Simulation summary

1. cubic strontium difluoride [Fm-3m]: GW (G0W0 from PBE) theoretical band gap 10.2 eV
2. scandium indium gallium nitride (ScInGaN3) [P3m1], uniaxial [1-100] strain of +2.25%: HSE03 theoretical smallest direct gap 1.611 eV
3. vanadium oxymonochloride (VOCl) [Pmmn], -1.6% equibiaxial strain in (001): vdW-DF2 theoretical band gap 0.0 eV [measured: unstrained VOCl (Pmmn): band gap = 2.1 eV]
4. yttrium palladium gallium oxide (YPdGaO4) [I4mm]: RPBE (remark: doubtful) density of states within about 0.2 eV of the Fermi level 0.123 states/eV per atom
5. L10-ordered MnGa: WC density of states within about 0.2 eV of the Fermi level 0.480 states/eV per atom, mean Fermi velocity 5.128 10⁵ m/s, spin polarisation near the Fermi level -27.19 %, largest spin moment on one atom 2.519 μB
6. Si2GeO6 [C222]: DFT-PBEsol mean electron effective mass 0.54 electron masses
7. MgGd2TiO6 [P21/c]: PBE+U formation energy -3.7 eV per atom
8. Si5C3Ge2 [Imm2], at 3 gigapascals: DFT-PBE density of states within about 0.2 eV of the Fermi level 0.175 states/eV per atom
9. GeZrO3 [Pm-3m], with the lattice vectors of SnZrO3: WC theoretical band gap 1.3 eV
10. calcium magnesium zinc oxide (Ca2MgZn3O6) [R3], -3% equibiaxial strain in (0001): DFT-PBE theoretical smallest direct gap 1.809 eV
11. CsCl-type rhodium aluminide, at 12 gigapascals: PET-OMAD-S (machine-learned potential) volume 12 Å³ per atom
12. B2 nickel monoaluminide, +1.5% shear, axes [110] and [001]: AM05 density of states within about 0.2 eV of the Fermi level 0.411 states/eV per atom, mean Fermi velocity 7.374 10⁵ m/s, energy relative to the unstrained cell 1.069 meV/atom, shear stress 1.938 GPa
13. tungsten titanium oxide (WTiO4) [Cmmm], +1.5% equibiaxial strain in (001): DFT-PBEsol lattice constant a 6.727 Å, lattice constant b 6.961 Å, lattice constant c 2.802 Å, density 7.486 g/cm³, mean distance to the nearest neighbour 1.990 Å, shortest distance from Ti to its first shell of neighbours 1.973 Å
14. InGa3As4 [P-4m2]: PBE0 theoretical smallest direct gap 1.689 eV [measured: In0.25Ga0.75As (alloy, F-43m): band gap = 1.18 eV (film, strained on GaAs, optical measurement)]
15. Ta2N [P-3m1]: WC density of states within about 0.2 eV of the Fermi level 0.389 states/eV per atom, mean Fermi velocity 6.488 10⁵ m/s
16. WMoSSe3 [P3m1], +2% biaxial (0001) strain at constant perpendicular cell length: GFN1-xTB (tight binding) energy relative to the unstrained cell 8.604 meV/atom, mean in-plane stress, positive in tension 3.518 GPa